First-principles data

formula	system	theory	remark	nearest-neighbour distance d_NN of Ir (neighbour: S), charge +1 [Å]	distance of the Ir atom from the lattice site, charge +1 [Å]	nearest-neighbour distance d_NN of Ir (neighbour: S), charge 0 [Å]	distance of the Ir atom from the lattice site, charge 0 [Å]	nearest-neighbour distance d_NN of Ir (neighbour: S), charge -2 [Å]	distance of the Ir atom from the lattice site, charge -2 [Å]
orthorhombic diantimony trisulfide	Ir replacing Sb, Wyckoff position 4c, coordinated by 5 S at an average distance of 2.70 Å	HSE06 hybrid DFT	this charge state isn't settled	2.32	0.40	2.31	0.36	2.33	0.38